Computed values

We ran DFT (r2SCAN) on interstitial oxygen in amorphous InGaZnO4 quenched at 270 K/ps (at a site where it rests at charge 0 as a peroxide ion, with O bonded to Zn at 1.91 Å, Ga at 2.05 Å, and O bonded to Ga at 1.98 Å, Zn at 1.99 Å) (remark: a learned potential made the glass; not checked against measurements, and a related check on crystals missed; a single hole may be bound too weakly; one site in one model) and found that its correlation energy U including structural relaxation is 0.33 eV.